Simulation summary

r²SCAN+D4 gives PBrCl<sub>2</sub> (space group No. 62) (species: P) an energy of decomposition with release of solid phosphorus of 0.98 eV per P atom and a mass fraction released as P in the first step of 3.4 %.